Compound & Space group & Case & Method & Remark & Result & expt. \\
\hline
wurtzite AlN & P63mc & (10-10) surface, 5.4 Å film & HSE06@PBE & - & conduction band minimum below the vacuum level 2.9 eV & AlN (wurtzite, P63mc): electron affinity = 1.9 eV (298 K) \\
CsRbPdBr6 & F-43m & - & PBEsol & - & ΔEf -1.2 eV per atom & - \\
VW3Si8 & No. 71 & - & r2SCAN+rVV10 & - & N(E) within ~0.4 eV of EF 0.237 states/eV per atom & - \\
GeSiN2O & No. 8 & substitutional Sb on the Si site (SbSi), on 1 of 6 sublattice sites & HSE06@PBE & - & calculated E_gap (HOMO-LUMO) 1.425 eV; net μ_spin per cell 1 Bohr magnetons; max. atomic spin moment ms 0.191 Bohr magnetons & - \\
ordered InP0.4Sb0.6 & No. 44 & (100) surface plane, 6.6 Å thick & LDA & doubtful: it includes the strain energy of another functional's geometry & γ_surf 0.6 J m-2 & - \\
HfTa2NbC4 & No. 12 & (010) surface plane, 4.8 Å thick & r²SCAN & - & E_vac − EF 3.9 eV & - \\
TiPtS2Se2 & P-3m1 & Fe substituting for Ti, 1 in 4 & rev-vdW-DF2 & - & lattice parameter along the a axis 3.579 angstrom; c 10.67 angstrom; average bond length at the dopant site (6 nearest neighbors) 2.371 angstrom; volume change per atom -2.903 % & - \\
Pb3C2Ge & No. 156 & (11-20) surface plane, 5.9 Å thick & PBEsol & - & γ_surf 0.1 J m-2 & - \\
Ta3Ge5Si & No. 5 & neutral Ta-site vacancy (VTa) (next to 9 Ge and 1 Si), 27-atom supercell, referenced to the pure elements & PBEsol & doubtful: it includes the strain energy of another functional's geometry & E_form 2.5 eV & - \\
Ag2In2TeSe3 & Fmm2 & - & PBEsol & - & average nearest-neighbor distance around Se (CN = 4) 2.615 angstrom & - \\
Ga6PNAs3Sb & No. 1 & substitutional Ge on the As site (GeAs) (site 3 of 3), on 1 of 12 sublattice sites & r²SCAN & - & N(E) within ~0.4 eV of EF 0.087 states/eV per atom & - \\
α-CdSO4 & - & (100) surface plane, 6.5 Å thick & HSE06@PBE & - & conduction band minimum below the vacuum level 4.1 eV & - \\
B1 CrC & - & substitutional vanadium on the Cr site, on 1 of 16 sublattice sites & PBE & - & substitution energy -1.1 eV & - \\
Ca2Y2CAs2 & P-6m2 & neutral H interstitial, 28-atom cell & PBEsol & - & displacement d_max of the most displaced host atom 0.164 angstrom & - \\
Ag5In3 & No. 164 & (11-20) surface plane, 6.2 Å thick & PBE & - & E_vac − EF 4.0 eV & - \\
ordered Ta0.5Nb0.5N & No. 174 & - & revTPSS & - & N(E) within ~0.4 eV of EF 0.133 states/eV per atom & - \\
PtPdTe4 & No. 14 & (001) surface plane, 13.3 Å thick & LDA & - & E_vac − EF 4.8 eV & - \\
HgPbSTe & No. 160 & (11-20) surface plane, 9.6 Å thick & PBEsol+D3(BJ) & - & conduction band minimum below the vacuum level 3.7 eV & - \\
ScAlN2 & R-3m & - & WC & - & calculated band-gap energy 0.7 eV & - \\
SrPbHf2Si6O18 & No. 149 & - & LAK & doubtful: it includes the strain energy of another functional's geometry & ΔEf -3.2 eV per atom & - \\
Cd4SSe2Te & No. 6 & neutral antisite Te on the Se sublattice (TeSe) (site 2 of 2), biaxially strained by -1% in the (001) plane (ordered-cell indices), supercell of 32 atoms, chemical potentials of the pure elements & vdW-DF-C09 & doubtful: it includes the strain energy of another functional's geometry & E_form 0.7 eV & - \\
Hf3Ge2 & No. 127 & neutral N interstitial (N(i)), supercell of 30 atoms & r2SCAN+D3(BJ)-ATM & - & N(E) within ~0.4 eV of EF 0.449 states/eV per atom & - \\
GeSi2N4 & No. 11 & (010) surface plane, 5.9 Å thick & optB88-vdW & - & calculated band-gap energy 1.6 eV & - \\
ordered In0.5Ga0.5Te & No. 187 & - & PBE+D3(BJ) & - & calculated max. energy gap near EF 0.230 eV; calculated E_gap (HOMO-LUMO) 0.230 eV & - \\